Calculated properties

| crystal | space group | theory | remark | result |
|---|---|---|---|---|
| PtGaSi | No. 129 | HSE06 | - | density of electronic states g(E) within roughly 0.2 eV on either side of the Fermi level 0.303 states/eV per atom |
| Rb2SCl4IBr | No. 107 | PBEsol | - | lowest zone-center optical phonon frequency (negative if imaginary) 18.48 cm-1 |
| HfZrSi2As2 | No. 99 | LAK | - | cell volume per atom 18.2 Å3/atom |
| TiTaGaC | No. 164 | optB88-vdW | doubtful: the cell isn't fully relaxed | calculated bandgap energy 0.00 eV |